Computed values

With vdW-DF-cx, we obtain for a neutral niobium vacancy defect (9-fold site) in Nb3Te2 (No. 139) (supercell of 25 atoms) a density of states N(E) averaged over approximately E_F ± 0.4 eV of 0.635 states/eV per atom.

Calculations on Al substituting for Co in CoGaGe (Pnma) (1 in 8) with r²SCAN yield a density of states N(E) averaged over approximately E_F ± 0.4 eV of 0.488 states/eV per atom.

With TM, we obtain for a calcium-for-titanium substitution in 1T-TiSe2 (1 out of 9) (remark: doubtful: the average over energy may be far from the value at the Fermi level itself, and can even change the other way) a density of states N(E) averaged over approximately E_F ± 0.4 eV of 0.287 states/eV per atom.

Calculations on Zr substituting for Nb in Ti3Nb2Ru5 (P-1) (1 in 6) with vdW-DF3-opt2 yield a density of states N(E) averaged over approximately E_F ± 0.4 eV of 0.686 states/eV per atom.